associated pair of B-on-Al and Sc-on-Al defects in wurtzite AlN, located at the 180° domain wall with wall plane (11-20), the armchair inversion boundary, charge 0, defect at (0.333, 0.667, 0) and (-0.667, -0.333, 0) of the non-polar parent's cell, one defect per 107 Å² of wall | r2SCAN+rVV10 | min. B bond length (most stable DW site): 1.61 Å | Bader charge of B at its most stable site at the domain wall: 2.21 e | min. Sc bond length (most stable DW site): 2.03 Å | Bader charge of Sc at its most stable site at the domain wall: 1.88 e | minimum B bond length in the lower-energy domain: 1.62 Å | Bader charge of B in its preferred domain: 2.19 e